- an O vacancy near the interface of amorphous HfO2 on amorphous InGaZn4O7, 4.0 Å into the amorphous InGaZn4O7 from interface 2, at a site bonded to 1 Ga + 2 Zn, Fermi level at the VBM of amorphous InGaZn4O7, against O2 molecules: DFT (r2SCAN) (remark: one site in one model; includes a wider rearrangement of the stack; not converged with the cell's size; a lower structure may be missing; not checked against measurements) defect formation energy in charge state +2 -0.02 eV
- SiH2OC(CH3)(CHC(CH3)(O)) adsorbed on Ru/Si-terminated CsCl-type RuSi(110): r2SCAN+rVV10//rev-vdW-DF2 (remark: the same calculation in rev-vdW-DF2 missed its lab check) formation energy relative to CH4(g), H2O(g), SiH4(g) and H2(g) 3.61 eV
- N_O in amorphous In-Ga-Zn-O (In:Ga:Zn = 3:1:1), oxygen position formerly bound to gallium (2.00 Å) and indium (2.19, 2.32, 2.34 Å), electron chemical potential at the CBM, atomic references ½N2 and ½O2: hybrid DFT (HSE06) (remark: a learned potential made the glass; not checked against measurements, and a related check on crystals missed; a single hole may be bound too weakly; one site in one model) formation energy in charge state 0 5.02 eV
- MoCp adsorbed on Si-terminated Mo5Si3(110): RPBE//rev-vdW-DF2 (remark: the same calculation in rev-vdW-DF2 missed its lab check) reaction energy of formation from solid molybdenum, gaseous CH4 and gaseous H2 5.44 eV
- NH2 on acac-precovered Rh(111) (1.9 acac/nm²), 1.57 nm² cell, acac: acetylacetonate: optB88-vdW//rev-vdW-DF2 (remark: the same calculation in rev-vdW-DF2 missed its lab check on clean surfaces) formation energy with NH3(g) and H2(g) as reference states -0.55 eV
- Ta(C2H5)I4 adsorbed on Al-terminated Al3Ta(110): optB88-vdW//rev-vdW-DF2 (remark: the same calculation in rev-vdW-DF2 missed its lab check) formation energy referenced to solid Ta and gas-phase CH4, HI and H2 -3.84 eV
- interstitial O2 molecule in amorphous In-Ga-Zn oxide (In:Ga:Zn = 4:2:3), at a site beside a void where it rests at charge -1 as a superoxide ion, with O bonded to Zn at 2.10 Å, Zn at 2.17 Å, and O bonded to Zn at 2.05 Å, Zn at 2.48 Å, Fermi level at the conduction band minimum, against O2 gas: hybrid DFT (HSE06) (remark: a learned potential made the glass; not checked against measurements, and a related check on crystals missed; without dispersion; one site in one model; includes a lasting rearrangement of the glass) formation energy in charge state -1 0.73 eV
- interstitial N2 in a-InGaZnO4 (cooling rate 270 K/ps), at a void-edge site hosting molecular N2 at q = 0, neither N coordinated to a metal, EF = EC, N2 gas reference: DD-PBE0 (remark: a learned potential made the glass; not checked against measurements; without dispersion; one site in one model) formation energy in charge state 0 0.22 eV
- Ni(CH3CH(CH3)NCHCHNC(CH3)CH3)(iPr-dad) adsorbed on Al/Ni-terminated NiAl(110), iPr-dad: 1,4-diisopropyl-1,4-diazabutadiene: r2SCAN+rVV10//rev-vdW-DF2 (remark: the same calculation in rev-vdW-DF2 missed its lab check) formation energy referenced to solid Ni and gas-phase CH4, NH3 and H2 15.61 eV
- interstitial-type H defect near the interface of a monoclinic ZrO2(001) layer on non-crystalline SiO2, 6.3 Å into the amorphous SiO2 from interface 1, bonded to 1 O at charge +1, bonded to 1 Si at charge -1, Fermi level at the VBM of monoclinic ZrO2, against H2 molecules: DFT (r2SCAN) (remark: one site in one model; not checked against measurements) defect formation energy in charge state +1 -1.51 eV, defect formation energy in charge state 0 2.27 eV
- adsorbed MoO((CH3)3CN) on Mo(321): rev-vdW-DF2 (remark: this method missed its lab check) formation energy referenced to solid Mo and gas-phase CH4, NH3, H2O and H2 -0.70 eV
- O interstitial near the amorphous HfO2/amorphous In3GaZn2O8 interface, 0.9 Å into the amorphous HfO2 from interface 1, bonded to 2 Hf + 1 O at charge +1, bonded to 1 Hf + 1 In + 1 Zn at charge -2, Fermi level at the VBM of amorphous In3GaZn2O8, against O2 molecules: DFT (r2SCAN) (remark: one site in one model; not checked against measurements) defect formation energy in charge state +1 0.35 eV, defect formation energy in charge state 0 0.55 eV, defect formation energy in charge state -1 1.36 eV, defect formation energy in charge state -2 1.81 eV
- Ti(HCl)(NH)Cl2 adsorbed on N/Ti-terminated TiN(100): optB88-vdW//rev-vdW-DF2 (remark: the same calculation in rev-vdW-DF2 missed its lab check; some starts fell apart, so it may be short-lived) formation energy referenced to solid Ti and gas-phase HCl, NH3 and H2 -5.95 eV
- an O vacancy near the interface of amorphous Al2O3 on β-Ga2O3(-201), 5.4 Å into the amorphous Al2O3 from interface 2, at a site bonded to 3 Al, Fermi level at the VBM of β-Ga2O3, against O2 molecules: DFT (r2SCAN) (remark: one site in one model; not checked against measurements) defect formation energy in charge state 0 6.21 eV
- Ti(CH3CH(CH3)O)(CH3C(CH3)O) adsorbed on Al-terminated Al3Ti(110): RPBE//rev-vdW-DF2 (remark: the same calculation in rev-vdW-DF2 missed its lab check; the program warned about an electronic state) formation energy referenced to solid Ti and gas-phase CH4, H2O and H2 3.69 eV
- adsorbed cyclo[CH(SiCl2)CHCHCHCH] on the Si-terminated tetragonal MoSi2(112) surface: optB88-vdW//rev-vdW-DF2 (remark: the same calculation in rev-vdW-DF2 missed its lab check; the surface itself rearranges) formation energy relative to HCl(g), SiH4(g), CH4(g) and H2(g) 1.96 eV
- CH3NHCHC on the (111) surface of nickel: rev-vdW-DF2 (remark: this method missed its lab check) ΔE_form with CH4, NH3 and H2 gases as the energy reference 2.87 eV
- Hf(HI)(NH)I/HfN(100) with mixed Hf/N termination: RPBE//rev-vdW-DF2 (remark: the same calculation in rev-vdW-DF2 missed its lab check; the program warned about an electronic state; some starts fell apart, so it may be short-lived) formation energy referenced to solid Hf and gas-phase HI, NH3 and H2 -2.57 eV
- Mo(HF)N adsorbed on the Mo/N-terminated (001) surface of β-Mo2N: rev-vdW-DF2 (remark: this method missed its lab check; some starts fell apart, so it may be short-lived) formation energy referenced to solid Mo and gas-phase HF, NH3 and H2 0.59 eV
- COH on the (0001) surface of cobalt: RPBE//rev-vdW-DF2 (remark: the same calculation in rev-vdW-DF2 missed its lab check) ΔE_form with CH4, H2O and H2 gases as the energy reference 2.01 eV
- MeCp adsorbed on Ir(211): r2SCAN+rVV10//rev-vdW-DF2 (remark: the same calculation in rev-vdW-DF2 missed its lab check) formation energy with CH4(g) and H2(g) as reference states 3.98 eV
- CH3CHCH3 adsorbed on Si-terminated tetragonal WSi2(112): r2SCAN+rVV10//rev-vdW-DF2 (remark: the same calculation in rev-vdW-DF2 missed its lab check) formation energy with CH4(g) and H2(g) as reference states 0.82 eV
- Al(CH3) on the (110) surface of tungsten: RPBE//rev-vdW-DF2 (remark: the same calculation in rev-vdW-DF2 missed its lab check) reaction energy of formation from solid aluminum, gaseous CH4 and gaseous H2 -0.53 eV
- CH2NH2 adsorbed on the Si-terminated NiSi2(111) surface: optB88-vdW//rev-vdW-DF2 (remark: the same calculation in rev-vdW-DF2 missed its lab check) ΔE_form with CH4, NH3 and H2 gases as the energy reference 0.52 eV
- CH3NCH adsorbed on the Si-terminated NbSi2(10-12) surface: r2SCAN+rVV10//rev-vdW-DF2 (remark: the same calculation in rev-vdW-DF2 missed its lab check) ΔE_form with CH4, NH3 and H2 gases as the energy reference 1.93 eV
- CH2CHCHCHO on the (0001) surface of ruthenium: r2SCAN+rVV10//rev-vdW-DF2 (remark: the same calculation in rev-vdW-DF2 missed its lab check) ΔE_form with CH4, H2O and H2 gases as the energy reference 3.06 eV
- an N vacancy near the interface of Si4O5N2 on Si(001), 0.6 Å into the Si from interface 1, at a site bonded to 3 Si, Fermi level at the VBM of Si, against N2 molecules: DFT (r2SCAN) (remark: one site in one model; not checked against measurements) defect formation energy in charge state +1 3.08 eV, defect formation energy in charge state -1 3.16 eV
- O vacancy holding one H in amorphous In-Ga oxide (In:Ga = 1:2), averaged over sites, EF = CBM, ½O2 and ½H2 references: HISS (remark: a learned potential made the glass; not checked against measurements) formation energy in charge state +1 4.05 eV
- surface-bound B2 on silicon-terminated C54-TiSi2(111): optB88-vdW//rev-vdW-DF2 (remark: the same calculation in rev-vdW-DF2 missed its lab check) formation energy with BH3(g) and H2(g) as reference states -1.45 eV
- BI2 on the (111) surface of copper: RPBE//rev-vdW-DF2 (remark: the same calculation in rev-vdW-DF2 missed its lab check; some starts fell apart, so it may be short-lived) ΔE_form with HI, BH3 and H2 gases as the energy reference -1.14 eV
- interstitial molecular O2 in amorphous In2O3, for EF at the CB minimum and a reservoir of O2 gas, at the edge of a void where it settles at charge 0 as triplet O2, one O having zero metal coordination and its partner attached to In at 2.62 Å: DD-PBE0 (remark: a learned potential made the glass; not checked against measurements, and a related check on crystals missed; without dispersion; one site in one model) formation energy in charge state 0 1.39 eV, formation energy in charge state -1 1.10 eV, formation energy in charge state -2 0.31 eV
- oxygen vacancy (V_O) in amorphous indium gallium zinc oxide with In:Ga:Zn = 1:4:1, averaged over sites, EF = CBM, ½O2 reference: HSE06 (relaxed in HSE06) (remark: a learned potential made the glass; not checked against measurements; some of its traps are shallow in r2SCAN, and may ionise in a larger cell) formation energy in charge state 0 3.70 eV